optB88-vdW gives a two-dimensional (2D) nanosheet of TeO3 (C2/m, No. 12) (3 monolayers) an ionization energy of 9.38 eV.
DFT (PBEsol) predicts that the (110) β-ZnMoO4 surface (7.2 Å thick film) has an ionization energy of 7.96 eV.
HSE12 gives a neutral Se vacancy (next to 3 Sb) in a sheet of InSbSSe2 (35-atom cell) (remark: doubtful) an ionization energy of 5.70 eV.
HSE06 hybrid DFT gives the (100) TlNbOF4 surface (C2, No. 5) (4.6 Å thick film) an ionization energy of 9.25 eV.
HISS predicts that the (001) surface of NaCdAs (Pnma) (8.0 Å film) has an ionization energy of 3.49 eV.
DFT (PBEsol) predicts that the (010) NaLiTe surface (Pnma, No. 62) (6.8 Å thick film) has an ionization energy of 4.78 eV.
PBEsol+SOC gives the (010) InAl2AsSb2 surface (Imm2, No. 44) (6.5 Å thick film) an ionization energy of 5.06 eV.
HSE12 gives a two-dimensional (2D) nanosheet of SrGe2I6 (C2/m, No. 12) (number of layers: 1) an ionization energy of 6.76 eV.
DFT-LDA gives the (001) Ca3CrN3 surface (Cmcm, No. 63) (5.0 Å thick film) an ionization energy of 2.20 eV.
r2SCAN+rVV10 predicts that a two-dimensional (2D) nanosheet of MgPbBr4 (P2/m, No. 10) (2 monolayers) has an ionization energy of 6.85 eV.
r2SCAN meta-GGA predicts that the (100) LiZnPO4 surface (I-4, No. 82) (7.1 Å thick film) (remark: doubtful: the cell isn't fully relaxed) has an ionization energy of 7.97 eV.
sX-LDA predicts that a slab cut parallel to the (100) plane of Cs3Rb2I5 (approximately 8 Å thick, {211} in cubic notation, with sodium replacing the outermost cesium) has an ionization energy of 6.43 eV.
HISS+SOC predicts that the (010) K2PbSn2Se4 surface (C2/m, No. 12) (8.3 Å thick film) has an ionization energy of 4.47 eV.
HSE12s gives the (001) surface of FeTeO3F (P21/c) (18.5 Å film) (remark: not the ground state) an ionization energy of 7.02 eV.
DFT (PBEsol) gives the (100) TlAlPo2 surface (I4/mcm, No. 140) (8.6 Å thick film) an ionization energy of 5.10 eV.
HSE06 hybrid DFT gives the (100) surface of BaAgBi (P4/nmm) (10.0 Å film) an ionization energy of 3.24 eV.
r2SCAN+D3(BJ) gives a two-dimensional (2D) nanosheet of Hf2ZrTiS8 (Pm, No. 6) (number of layers: 1) an ionization energy of 6.57 eV.
r2SCAN+D4 predicts that the (11-20) Ac2S2Te surface (P-3m1, No. 164) (7.3 Å thick film) has an ionization energy of 4.15 eV.
DFT-LDA gives a two-dimensional (2D) nanosheet of Nb3TeI7 (P3m1, No. 156) (number of layers: 1) (remark: doubtful) an ionization energy of 4.96 eV.
r2SCAN meta-GGA gives the (11-20) surface of RaSnF6 (R-3) (3.8 Å film) an ionization energy of 9.43 eV.
HISS+SOC predicts that the (010) AgCdAlTe3 surface (Cm, No. 8) (8.9 Å thick film) has an ionization energy of 5.91 eV.
rVV10 gives a two-dimensional (2D) nanosheet of Mo5S3Se7 (Cm, No. 8) (2 monolayers) (remark: doubtful) an ionization energy of 5.39 eV.
HISS gives the (11-20) HgZn4SeTe4 surface (R3m, No. 160) (8.6 Å thick film) an ionization energy of 5.98 eV.
r2SCAN meta-GGA predicts that the (010) Sc3BiS6 surface (P21/m, No. 11) (7.5 Å thick film) has an ionization energy of 6.02 eV.
HSE06 hybrid DFT predicts that the (100) TaIrO4 surface (C2/m, No. 12) (11.9 Å thick film) has an ionization energy of 7.30 eV.
rMS-RPBEl predicts that the (100) In5As2Sb3 surface (Imm2, No. 44) (9.0 Å thick film) has an ionization energy of 4.62 eV.
r2SCAN meta-GGA gives a (10-10) film of Be3N2 (about 7 Å thick) an ionization energy of 5.17 eV.
TASK gives the (110) HfNH surface (F-43m, No. 216) (10.4 Å thick film) an ionization energy of 4.33 eV.
HSE06 hybrid DFT gives the (110) surface of FrRbMnF6 (F-43m) (6.3 Å film) an ionization energy of 9.13 eV.
DFT (PBEsol) predicts that the (11-20) surface of NaHgF3 (R3c) (11.7 Å film) has an ionization energy of 7.18 eV.
r2SCAN+rVV10 predicts that a two-dimensional (2D) nanosheet of 14H-PbI2 (P3m1, No. 156) (2 monolayers) has an ionization energy of 6.56 eV.
HISS predicts that a sheet of InGeS3 (P-31m) (4 layers) has an ionization energy of 7.10 eV.